## TaSc3N4 (space group Cmmm)
r²SCAN results
ρ: 7.01 g/cm3
formation energy with respect to competing phases: 35 meV atom⁻¹
atomization energy per atom: 6.90 eV/atom
density of states at the Fermi level: 0.21 per eV per atom

## HfS3(001) [P2_1/m] deposited on LuNbO4(010) [C2/c]
r²SCAN+rVV10 with HSE06 band edges results
E_v(HfS3) - E_v(LuNbO4): 1.69 eV
E_c(HfS3) - E_c(LuNbO4): -1.58 eV

## CdTe(110) [F-43m]/Ca3SiO(001) [Pnma]
r²SCAN+rVV10 results
work of separation W_sep: 1.28 J/m^2
smallest cross-interface atomic separation: 2.77 Å
interfacial dipole: 2.49 eV

## Ti3AlN(111) [Pm-3m]/SrZnO2(001) [Pnma]
r²SCAN+rVV10 results
remark: this method failed a lab check: work of separation
work of separation W_sep: 3.69 J/m^2

## Hf3SiO8 (space group P-43m)
HSE results
calculated lowest direct bandgap: 6.07 eV
bandgap calculated with spin–orbit coupling (SOC): 6.03 eV

## bilayer with Mg(OH)2 on top of SnSb2Te4
r²SCAN+rVV10 results
interface binding energy: 12.8 meV/Å²
vdW gap width: 2.61 Å
interfacial dipole: -0.191 eV

## Mg2NF(001) [I4_1/amd]/SrTiO3(100) [Pm-3m]
r²SCAN+rVV10 results
work of separation W_sep: 1.66 J/m^2
smallest cross-interface atomic separation: 1.80 Å
interfacial dipole: 0.262 eV

## LiCoO2(10-14) [R-3m] deposited on BaTiO3(110) [P4mm], coincidence cell 2
r²SCAN+rVV10 with HSE06 band edges results
E_v(LiCoO2) - E_v(BaTiO3): 1.24 eV
E_c(LiCoO2) - E_c(BaTiO3): 2.21 eV

## SrNb2O6(101) [P2_1/c] deposited on CuAlS2(101) [I-42d]
r²SCAN+rVV10 with HSE06 band edges results
E_v(SrNb2O6) - E_v(CuAlS2): -3.29 eV
E_c(SrNb2O6) - E_c(CuAlS2): -1.92 eV

## AlInAs2(100) [P-4m2] [zincblende (110)]/As2Te3(201) [C2/m]
r²SCAN+rVV10 results
work of separation W_sep: 0.392 J/m^2
smallest cross-interface atomic separation: 2.59 Å
interfacial dipole: 0.190 eV

## YPt3(110) [Pm-3m] contact to CaPtO3(110) [Cmcm]
r²SCAN+rVV10 with HSE06 band edges results
remark: this method failed a lab check: a barrier's change between two metals on one substrate
Schottky barrier Φ_n: 2.11 eV
Schottky barrier Φ_p: 0.997 eV

## Fd-3m LaMg2(111) on P63/mmc Mg(0001)
r²SCAN+rVV10 results
work of separation W_sep: 1.52 J/m^2
smallest cross-interface atomic separation: 3.07 Å
contact potential difference (CPD): -0.755 eV

## Al(110) [Fm-3m] contact to Cu3AsS4(010) [Pmn2_1]
r²SCAN+rVV10 with HSE06 band edges results
remark: this method failed a lab check: a barrier's change between two metals on one substrate
Schottky barrier Φ_n: 0.484 eV
Schottky barrier Φ_p: 0.485 eV

## Ca(100) [Fm-3m]/InVO4(011) [Cmcm]
r²SCAN+rVV10 results
smallest cross-interface atomic separation: 2.21 Å
interfacial dipole: -2.03 eV

## Ca3Mn on an a-HfSiO4 substrate
r²SCAN results
remark: a learned potential made the glass
Φ_m of the separated electrode: 2.73 eV

## CuZn(110) on TaN(11−20) (ε-TaN structure)
r²SCAN+rVV10 results
work of separation W_sep: 1.70 J/m^2
work of adhesion W_ad (at most 2γ_metal): 1.70 J/m^2
contact angle (CA): 86.8 deg
interfacial spacing d: 1.95 Å

## AgAlSe2(103) [I-42d] deposited on MoS2(0001) [R3m]
r²SCAN+rVV10 with HSE06 band edges results
E_v(AgAlSe2) - E_v(MoS2): -0.435 eV
E_c(AgAlSe2) - E_c(MoS2): 0.466 eV

## film of Ba on CdSe(10-10)
r²SCAN results
interface energy per unit area: -4.34 J/m^2

## film of VSi2 on CdZnTe2(001)
r²SCAN with HSE06 band edges results
remark: this method failed a lab check: a barrier's change between two contacts on one III–V crystal; this method failed a lab check: a barrier's change between two nitrides or other such compounds on Si or Ge
Schottky barrier Φ_n: 0.943 eV
Schottky barrier Φ_p: 0.534 eV

## BN(0001) [P6_3/mmc] deposited on CaNb2O4(011) [Pbcm]
r²SCAN+rVV10 with HSE06 band edges results
E_v(BN) - E_v(CaNb2O4): -3.38 eV
E_c(BN) - E_c(CaNb2O4): 0.0484 eV

## monolayer MoS2 on Al(111)
r²SCAN+rVV10 results
unrelaxed work of separation W_sep: 0.420 J/m^2
height of the monolayer above the substrate surface: 3.14 Å
work function Φ of the contact: 4.13 eV
ΔE_vac on adding the sheet: 0.465 eV

## MoP(10-11) [P-6m2]/TlSe(211) [I4/mcm]
r²SCAN+rVV10 results
remark: this method failed a lab check: work of separation
work of separation W_sep: 2.23 J/m^2

## Imm2 Cu2GeTe3(010) on P42/mnm TiO2(110)
r²SCAN+rVV10 with HSE06 band edges results
remark: this method failed a lab check: a barrier's change between two metals on one substrate
Schottky barrier Φ_n: 0.605 eV
Schottky barrier Φ_p: 2.77 eV

## Nb3Au(110) [Pm-3n]/TaB2(10-11) [P6/mmm]
r²SCAN+rVV10 results
work of separation W_sep: 4.11 J/m^2
smallest cross-interface atomic separation: 2.29 Å
contact potential difference (CPD): -0.449 eV